DFT results

crystal & space group & functional & avg. Im ε$_{inter}$ for λ from 800 to 2500 nm \\
\hline
MgRh$_{3}$Ge$_{7}$ & R-3c, #167 & r2SCAN & 32 \\
VRh$_{2}$Al$_{3}$ & P4/mmm, #123 & r2SCAN & 25 \\